According to r²SCAN+U, uvarovite (Cr2Ca3Si3O12) has a volumetric mass density of 3.84 g/cm3 and a decomposition energy (negative if stable) of -31 meV atom⁻¹. As measured, Cr2Ca3Si3O12 (Ia-3d) has a density of 3.8 g/cm³ (garnet (uvarovite)).
At the r2SCAN level, InPtZrLi [F-43m, no. 216] shows a volumetric mass density of 9.83 g/cm3, a decomposition energy (negative if stable) of -74 meV atom⁻¹ and an energy of cohesion of 4.71 eV per atom.